At the r2SCAN level, a Si dangling bond (backed by three N) near the interface of Si3N4 on GaN(1-100) (4.5 Å into the amorphous Si3N4 from interface 1) (remark: one site in one model; one charge is only metastable; the same calculation in HSE06 missed its lab check) shows a Fermi level position above the GaN VBM where the stable charge state changes between +1 and 0 of 2.47 eV, a Fermi level position above the GaN VBM where the stable charge state changes between +1 and -1 of 2.59 eV and a Fermi level position above the GaN VBM where the stable charge state changes between 0 and -1 of 2.70 eV.
According to r²SCAN-D4/SMD//B3LYP-D4, the aqueous cleavage of the Si-H bond of Si(SiH3)(OH)2-H (a cluster model of silicon) by HF with H3O⁺ (3 further explicit waters, etchant at 1 mol/L, its parts already together, associative path) (remark: this method missed its lab check) has a ΔG of the reactant complex vs. separated reactants (25 °C) of 18.0 kJ mol⁻¹, a Gibbs energy change at 25 °C on going from the separated reactants to transition state 1 (Si-F formation accompanied by 3 H transfers) of 46.7 kJ mol⁻¹, a Gibbs free energy of the intermediate (adduct) relative to the separated reactants at 25 °C of 11.8 kJ mol⁻¹, a Gibbs energy ΔG of the second TS (silicon–hydrogen bond cleavage and 2 hydrogen transfers) relative to the separate reactants at 25 °C of 49.5 kJ mol⁻¹ and a ΔG of the product complex vs. separated reactants (25 °C) of -91.5 kJ mol⁻¹.
At the PBEsol on r²SCAN geometries level, Be on C's site in Ti2AlC (P63/mmc) (remark: not checked against measurements) shows a Be impurity formation energy, referenced to bulk Be and diamond of 4.37 eV.
At the HSE06 level, the (Sn_Si + Hf_Si) complex in alpha-quartz silica (charge -1, spin 1/2, about C1 symmetry, nucleus: Si with 4 O at 1.59 to 1.64 Å, 3.03 Å from the atom with the most spin) (remark: a lower, rearranged state exists; the isotropic part lacks core polarization) shows an eigenvalue of A(²⁹Si) closest to zero of 6.60 MHz, an intermediate-magnitude principal value of the ²⁹Si hyperfine tensor of 7.82 MHz and a ²⁹Si A-tensor eigenvalue of greatest magnitude of 8.42 MHz.
At the PBEsol level, tetragonal P42/nmc HfO2 co-doped with La on 6.25% of cation sites and H on 3.12% of anion sites (stress-free, one quasi-random Hf30La2O62H2 cell) (remark: not checked against measurements; the tetragonal cell is distorted, and is tetragonal only on average) shows a theoretical VBM–CBM gap (counting any defect levels) of 3.86 eV.
According to binary-encounter-Bethe (BEB) theory on Hartree-Fock orbitals with an ωB97M-V threshold, gaseous Al(allyl)3 (name: tris(allyl)aluminium) (remark: this method missed its lab check) has a maximum total electron ionization cross section σ_max of 25.2 Å².
At the ωB97X-D3(BJ) level, gaseous Nb(C2H5)(CH3O)4 shows a molecular dipole moment of 1.73 D.
At the LDA on r²SCAN+rVV10 geometries level, a short-circuited Ir(111)/Hf0.5Zr0.5O2(111)/Ir(111) capacitor with the film in the ferroelectric Pca2_1 phase (6 cation planes thick, ordered alloy, fcc Ir strained to fit the film, abrupt single-domain model, polarization counted from cubic fluorite, with 1/2 H added for each outermost cation at its top interface, polarized away from the top interface) (remark: the same calculation in HSE06 missed its lab check) shows a Schottky barrier for electrons ΦBn (P away from the contact) of 1.81 eV, an electron barrier height for polarization directed toward the interface of 1.91 eV, a hole barrier height for polarization directed away from the interface of 2.14 eV and an EF − EV at the interface that the polarisation points towards of 2.05 eV.